Computed values

ωB97M-V/C-PCM//B3LYP-D4 with no outer waters run on aqueous equilibrium [Zn(H2O)6]²⁺ + C2H4O7P2⁴⁻ ⇌ [Zn(C2H4O7P2)(H2O)3]²⁻ + 3 H2O, ligand, in any protonation state: 1-hydroxyethane-1,1-diphosphonate (remark: the same calculation in ωB97M-V/SMD missed its lab check) finished: log₁₀ K_bind (25 °C) = 43.4
PBE0-D3(BJ)/SMD//B3LYP-D4 run on the aqueous cleavage of the B-O bond of B(OH)2-OSi(OH)3 (a cluster model of borosilicate glass) by HO2⁻ (keeping its O-O bond), 3 further explicit waters, etchant at 1 mol/L, associative path (remark: this method missed its lab check) finished: Δ‡G at 25 °C (greatest increase from the reactants or any preceding local minimum) = 49.6 kJ/mol, log₁₀(k_TST/s⁻¹) per bond (25 °C, [etchant] = 1 M) = 4.1
r2SCAN meta-GGA run on amorphous form of InGaZnO4, O atom (neighbours Ga at 1.91 Å (which has 4 O), Zn at 2.09 Å (5 O), Zn at 2.12 Å (4 O), In at 2.17 Å (5 O); 2.63 Å from the defect) at an O vacancy holding one H (charge +1; as H on metal; the missing O was bonded to 2 In and 2 Zn; nearest metals In at 2.0 Å, Zn at 2.2 Å, Zn at 2.2 Å, In at 2.6 Å and Zn at 3.2 Å) (remark: such values missed their lab check; a learned potential made the glass) finished: electric quadrupole coupling constant C_Q of the O-17 nucleus = 2.01 MHz, η (EFG) = 0.77
r2SCAN on r2SCAN+rVV10 geometries run on bare (110) face of NiAl, Cl atom (bonded to Al of the surface; one of 2 alike) of reacted SnCl4 (split into Cl3Sn (on Al and Ni) and Cl (on Al and Ni)), coverage 1.08 per nm² (remark: other products may be lower) finished: ground-state q_Bader(Cl) = -0.78 e, QTAIM charge of Cl in the presence of the core hole, including the hole's charge = -0.10 e, Bader electrons gained by the adsorbate upon core-hole creation (overestimates the charge transfer) = 0.50, initial-state Cl 2p3/2 CLS range over like atoms (max − min) = 0.09 eV
ωB97M-V//ωB97X-D3(BJ) run on gaseous NHEt, name: ethylaminyl radical (remark: not checked against measurements) finished: adiabatic ionisation potential (AIP) for forming the rearranged cation = 5.29 eV, vertical electron affinity = 0.37 eV, E(neutral) − E(anion) at the anion's equilibrium geometry = 0.57 eV
r2SCAN meta-GGA run on GaAs in F-43m, no. 216, in shear on (110) along [1-10], other stresses relaxed finished: bond distance r_Ga–As (bond with the largest elongation, shear strain 38.5%) = 2.509 Å, bond distance r_Ga–As (bond with the largest elongation, shear strain 42%) = 2.515 Å, bond distance r_Ga–As (bond with the largest elongation, shear strain 45.5%) = 2.523 Å, bond distance r_Ga–As (bond with the largest elongation, shear strain 49%) = 2.531 Å, bond distance r_Ga–As (bond with the largest elongation, shear strain 52.5%) = 2.537 Å
a collision-limit estimate on ωB97M-V//PBE0-D3(BJ) run on the gas-phase reaction WCl5(py) → WCl5 + pyridine, py: pyridine (remark: not checked against measurements; spin-orbit coupling is treated only roughly) finished: common logarithm of an upper bound on the high-pressure-limit rate constant in s⁻¹ at 200 °C = 5.2, common logarithm of an upper bound on the high-pressure-limit rate constant in s⁻¹ at 300 °C = 7.5, common logarithm of an upper bound on the high-pressure-limit rate constant in s⁻¹ at 400 °C = 9.1
LAK run on Heusler AlHfCu2, r2SCAN structure finished: ballistic-limit conductance per cross-sectional area, current crossing the (001) plane = 0.582 ×10¹⁵ S/m², ballistic-limit conductance per cross-sectional area, current crossing the (110) plane = 0.624 ×10¹⁵ S/m², ballistic-limit conductance per cross-sectional area, current crossing the (111) plane = 0.669 ×10¹⁵ S/m²
RPBE on rescaled r2SCAN geometries run on Al2Cu in I4/mcm, no. 140, freestanding (100) thin film (t = 2.9 nm), 29 atomic layers, both faces Al-terminated and cut 1.09 Å above the next Al layer, 300 K, current along [001] (remark: not checked against measurements) finished: ballistic-limit G/W (chemical potential shift Δμ = -0.2 eV) = 34.7 G₀/nm, ballistic-limit G/W (chemical potential shift Δμ = -0.1 eV) = 35.5 G₀/nm, ballistic-limit G/W (chemical potential shift Δμ = +0.1 eV) = 33.2 G₀/nm, ballistic-limit G/W (chemical potential shift Δμ = +0.2 eV) = 32.5 G₀/nm
HSE06 on r2SCAN+rVV10 geometries run on perovskite SrHfO3 with 2 N for O and 1 O vacancy in 8 formula units, lowest arrangement found, stress-free, space group P1 (remark: not checked against measurements) finished: calculated band-gap energy = 3.5 eV
r2SCAN+rVV10 run on 180° polarization domain wall on (31-40) in wurtzite-structure InN, an IDB* with a kink every 3½ cells, whose step moves those kinks, at -4% biaxial strain across the polar axis (remark: one structure has almost no gap) finished: d_mean(In) inside a domain = 2.124 Å, ⟨d(In)⟩ at the DW = 2.115 Å, average bond distance around In in the transition state of domain-wall migration = 2.112 Å
CCSD(T)//PBE0-D3(BJ) run on gas-phase reaction Ge(NMe2)2(OH)2 → Ge(NMe2)2(OH) + OH (remark: not checked against measurements) finished: ΔH_diss(298 K) of the bond = 439.9 kJ/mol
scalar-relativistic r2SCAN run on Li–Sc pair (neutral atoms, isolated), lowest electronic state found, the interaction energy over the bare nuclei's repulsion (remark: not checked against measurements) finished: screening function of the repulsive pair potential at 1.3 Å = 0.00854, screening function of the repulsive pair potential at 1.4 Å = 0.00628, screening function of the repulsive pair potential at 1.5 Å = 0.00469, screening function of the repulsive pair potential at 1.6 Å = 0.00349, screening function of the repulsive pair potential at 1.8 Å = 0.00166, screening function of the repulsive pair potential at 2 Å = 0.000257
r2SCAN + T-matrix and Boltzmann transport run on wurtzite AlN, Al vacancy, charge -3, no free-carrier scattering, 1e20 defects/cm³, 300 K, relaxation-time approximation (remark: this method missed its lab check on dopants that give free carriers; the defect's scattering is probably a little low; a lower structure may have been missed; this charge state may not be the stable one) finished: frequency below which phonons carry 50% of the heat = 3.1 THz, MFP at the 50% point of the phonon thermal conductivity accumulation function = 540 nm
ωB97M-V//ωB97X-D3(BJ) run on gaseous SiCpMe2, name: (cyclopentadienyl)dimethylsilicon finished: silicon 3p content of the orbital vacated by vertical electron removal = 62 %, carbon 2p content of the orbital vacated by vertical electron removal = 16 %, silicon 3s content of the orbital vacated by vertical electron removal = 11 %, hydrogen 1s content of the orbital vacated by vertical electron removal = 7 %, hole-orbital RMS radius (vertical ionisation) = 1.9 Å
HSE06 on r2SCAN+rVV10 geometries run on PtS2 monolayer on a polar CuInP2S6 monolayer, √3×√3 on 1×1 cells, rotated by 30°, the polar layer strained to fit, as the polar layer's dipole switches from away from PtS2 to toward it (remark: not checked against measurements) finished: variation of the conduction band offset (CBO), taken as PtS2 minus the polar layer = -0.747 eV, atom-averaged electrostatic potential shift, PtS2 minus polar layer = 0.655 V
r2SCAN-D4//ωB97X-D3(BJ) run on the gas-phase dissociative electron attachment e⁻ + Sr(C5Me5) → Sr + C5Me5⁻ (remark: not checked against measurements) finished: 0 K thermochemical limit for the reaction = 1.60 eV
r2SCAN-D4/SMD//B3LYP-D4 run on aqueous cleavage of the Si-O bond of Si(OH)2(O⁻)-OSiH3 (a cluster model of SiO2 in an alkali) by water (helped by H3PO4), 3 further explicit waters, etchant at 1 mol/L, associative path (remark: this method missed its lab check) finished: Δ‡G at 25 °C (greatest increase from the reactants or any preceding local minimum) = 61.2 kJ/mol, log₁₀(k_TST/s⁻¹) per bond (25 °C, [etchant] = 1 M) = 2.1
a collision-limit estimate on PBE0-D3(BJ) run on gas-phase reaction SiMe3(OMe) → SiMe3 + OMe (remark: not checked against measurements) finished: common logarithm of an upper bound on the high-pressure-limit rate constant in s⁻¹ at 200 °C = -32.0, common logarithm of an upper bound on the high-pressure-limit rate constant in s⁻¹ at 300 °C = -23.1, common logarithm of an upper bound on the high-pressure-limit rate constant in s⁻¹ at 400 °C = -16.9
ωB97X-D3(BJ) run on gaseous WCl5(SMe), name: pentachloro(methanethiolato)tungsten finished: Hirshfeld charge of the tungsten atom = 0.52 e, lowest Cl Hirshfeld atomic charge = -0.13 e, most positive Cl net atomic charge by Hirshfeld partitioning = -0.07 e, Hirshfeld charge on the methanethiolato ligand = 0.03 e
r2SCAN+rVV10 run on wurtzite AlN containing 25 at.% scandium relative to total cations, (0001) film at -3% biaxial strain, one quasi-random Al36Sc12N48 cell, uniform polarization reversal through the layered hexagonal structure finished: V‡ per cation site = 19.60 Å3, c/a at the transition state = 1.485, calculated band-gap energy (at the transition state) = 2.2 eV
HSE06 ΔSCF on r2SCAN geometries run on β-Si3N4, Pt_i, charge -2, atom: Pt with 5 Si at 2.47 to 3.10 Å and 9 N at 2.65 to 2.97 Å, part of the defect (remark: such values missed their lab check, which had only other elements) finished: Pt 4f core-level binding energy shift relative to substitutional Pt on the Si site in charge state 0 = -5.81 eV
transition-state theory on ωB97M-V//PBE0-D3(BJ) run on gas-phase reaction GaEtCl2 → GaHCl2 + C2H4 (remark: not checked against measurements) finished: log10 of the high-pressure-limit rate constant in s⁻¹ at 200 °C = -9.7, log10 of the high-pressure-limit rate constant in s⁻¹ at 300 °C = -5.8, log10 of the high-pressure-limit rate constant in s⁻¹ at 400 °C = -3.0
scalar-relativistic CCSD(T) run on Ne–Rh pair (neutral atoms, isolated), lowest electronic state found, head-on collision, by centre-of-mass energy (remark: not checked against measurements; less sure, as one determinant describes the pair poorly) finished: closest-approach distance at 3 eV = 1.712 Å, closest-approach distance at 100 eV = 0.922 Å
GGA-PBEsol run on polar orthorhombic (Pca21) Hf0.5Zr0.5O2 with Gd on 6.25% of the cation sites and compensating vacancies on 1.56% of the O sites, (001) film at -3% biaxial strain, one quasi-random Hf15Zr15Gd2O63 cell, uniform polarization reversal through the tetragonal structure (remark: the same calculation in r2SCAN+rVV10 missed its lab check; real films switch at far lower fields) finished: theoretical intrinsic coercivity from the steepest slope of the polarization-reversal path, forward = 10.1 MV/cm, intrinsic coercive field from the maximum slope of the switching path, backward = 6.8 MV/cm
HSE06 on r2SCAN geometries run on Si in Fd-3m, interstitial B at the perfect 60° dislocation, Burgers vector 1/2⟨110⟩, line along ⟨110⟩, glide plane (111), core structure: glide set, with a 5/7 ring and its core atoms paired along the line, one defect per 15.4 Å of line (remark: not checked against measurements) finished: thermodynamically stable defect charge state at the core, midgap Fermi level = -1 e, most stable charge state in the bulk with the Fermi level at mid-gap = 1 e, +1/-1 charge-state transition energy at the dislocation core, referenced to the bulk valence band edge = 0.39 eV, +1/-1 charge-state transition energy in the bulk crystal, away from the dislocation, referenced to the bulk valence band edge = 0.89 eV
HSE06 hybrid DFT run on HfO2/GaN(0001), O atom (bonded to 4 Hf at 2.16 to 2.28 Å; 1.6 Å into the amorphous HfO2 from the interface at the N face (000-1) of GaN) in a stack (remark: one small model of the interface) finished: ground-state O partial charge from intrinsic atomic orbitals = -0.82 e
optB88-vdW//rev-vdW-DF2 run on CH3CH* -> CH3C* + H* on IrSi(011) with Si termination, in the b < a < c setting (remark: not checked against measurements) finished: ΔE_r (each adsorbed species calculated separately) = 0.52 eV
r2SCAN+rVV10 run on CuInP2S6-type monolayer of CuInP2S6 in its polar form, the polar form is taken with its dipole pointing up, in an applied vertical field D/ε0, positive upward, atoms held fixed, steps are vacuum above minus below, without the applied field's own drop (remark: not checked against measurements) finished: electrostatic potential step at D/ε_0 = 2 V/nm = 1501.9 mV
r2SCAN meta-GGA run on 4H-SiC, Mg_Si-Si_C pair, 4H polytype, charge 0, C3v symmetry, atom: the defect's Mg, with 4 C and 4 Si as neighbours finished: largest eigenvalue of the on-site force-constant matrix (all other atoms held fixed) = 18.6 eV/Å², self-force constant along the middle principal axis with the rest of the lattice frozen = 18.0 eV/Å², on-site force constant along the softest direction (all other atoms fixed) = 15.5 eV/Å²
HSE06 ΔSCF on r2SCAN+rVV10 geometries run on (-111)-oriented monoclinic HfO2 after surface hydroxylation (2.3 × 10¹⁴ terminal and 2.3 × 10¹⁴ bridging OH groups/cm²), C atom (in C3H8HfN; bonded to 3 H and N) of the adsorbed product of the step O-H* + (O)2Hf(NEtMe)2* → (O)3Hf(NEtMe)* + HNEtMe (earlier: Hf(NEtMe)4 binds at O-H and loses NEtMe as HNEtMe, then the grafted group loses NEtMe as HNEtMe to another O-H), coverage 0.76 per nm² (remark: its lab check passed, but had no case like this; the product may have lower forms) finished: C 1s BE (vs. E_vac of the adsorbate-free surface, one-point calibration to experiment) = 290.83 eV
r2SCAN+rVV10 run on amorphous SiO2 with 4.1 OH per nm², reaction O-H* + Ru(tmm)(CO)3 → O-Ru(CO)3(tmm·H)* (Ru(tmm)(CO)3 = tricarbonyl(trimethylenemethane)ruthenium) at a full inhibitor layer of trimethoxy(phenyl)silane (bound by SiPh(OMe)3 + H* → SiC8H11O2* + CH4O; 2.1 per nm²), less one molecule per cell,, 1.45 nm² cell (remark: not checked against measurements; from a constrained structure, not a true saddle; one patch of a glass that a learned potential made; the reference layer relaxed to a lower form; the slab has a lower form) finished: apparent barrier (transition state vs. separated reactants) = 0.88 eV, ΔE‡ (from the adsorbed state) = 1.66 eV, increase in TS energy caused by the inhibitor, relative to the uninhibited surface, each at its best site = 0.71 eV